crystal & symmetry & system & method & remark & result \\
\hline
F$_{6}$RaSr$_{2}$ & I4/mmm, tetragonal & neutral hydrogen at an interstitial site, pure-element reservoirs, 36-atom supercell & r²SCAN+D4 & - & ΔE$_{f}$ 2.23 eV \\
NbTa$_{4}$(001) surface & I4/m, tetragonal & film thickness 6.6 Å & r²SCAN+SOC & doubtful: it includes the strain energy of another functional's geometry & specific surface energy 2.89 J m⁻² \\
Ge$_{4}$MoRu(010) surface & P2$_{1}$/m, monoclinic & film thickness 5.2 Å & vdW-DF-C09 & - & DOS within ~0.2 eV of E$_{F}$ 0.516 states/eV per atom \\
rhodium tribromide & C2/m, monoclinic & isolated sheet, N = 2 layers & LDA & - & E$_{vac}$ − E$_{CBM}$ 4.80 eV \\
Al$_{2}$Cu$_{4}$ScTi & P4/mmm, tetragonal & - & HSE06 & - & DOS within ~0.4 eV of E$_{F}$ 0.230 states/eV per atom \\
CrPt$_{5}$ & Amm2, orthorhombic & manganese at the chromium position, site fraction 1/6 & PBEsol & - & DOS within ~0.4 eV of E$_{F}$ 1.304 states/eV per atom; spin polarization near E$_{F}$ -3.90 %; net spin magnetization integrated over the cell 2.383 Bohr magnetons; maximum atom-resolved spin moment 3.714 Bohr magnetons \\
Al$_{3}$As$_{5}$Ga$_{3}$P & P1, triclinic & neutral phosphorus antisite on the aluminum site (site 2 of 3), pure-element reservoirs, 24-atom supercell & SCAN+rVV10 & doubtful: it includes the strain energy of another functional's geometry & ΔE$_{f}$ 2.96 eV \\
C$_{4}$Hf$_{2}$NbSi & Pmc2$_{1}$, orthorhombic & neutral vacancy on the hafnium sublattice (site 1 of 2), pure-element reservoirs, 32-atom supercell & SCAN & doubtful: it includes the strain energy of another functional's geometry & ΔE$_{f}$ 5.19 eV \\
TaWAu & P4/nmm & (100) surface, 4.9 Å film & r2SCAN & - & work function 4.08 eV \\
zinc metatitanate(110) surface & Cmc2$_{1}$, orthorhombic & film thickness 11.8 Å & PBEsol & - & specific surface energy 1.03 J m⁻² \\
InSbSn & P3m1, trigonal & gallium at the tin position, doped with 16.7% gallium & r2SCAN & - & DOS within ~0.4 eV of E$_{F}$ 0.360 states/eV per atom \\
Ba2VS4 & I4/mmm & In substituting for V, 1 in 5 & PET-OMat-S (machine-learned potential) & - & substitutional energy 1.52 eV \\
AsSi$_{2}$Zr$_{5}$ & Fmmm, orthorhombic & - & HSE06 & - & DOS within ~0.4 eV of E$_{F}$ 0.643 states/eV per atom \\
MoO$_{6}$Sc$_{2}$ & P4$_{2}$/mnm, tetragonal & neutral vacancy on the scandium sublattice, pure-element reservoirs, 36-atom supercell & SOGGA & doubtful: it includes the strain energy of another functional's geometry & ΔE$_{f}$ 12.93 eV \\
Sr2Sb2O2S3 & C2/m & - & MACE-MPA-0 (machine-learned potential) & - & atomic volume 22.6 Å3/atom \\
MnRhNiAl & F-43m & (110) surface, 4.1 Å film & r2SCAN & doubtful: it includes the strain energy of another functional's geometry & specific surface energy 1.95 J m⁻² \\